{"compound": "Pb₃HgS₂Se₂", "space_group": "No. 8", "method": "HSE06@PBE", "calculated smallest direct gap [eV]": 1.551}
{"compound": "CaTiAsBr", "space_group": "No. 25", "system": "on the lattice of CaTiAsI", "method": "revPBE", "net moment [μB per atom]": 0.5}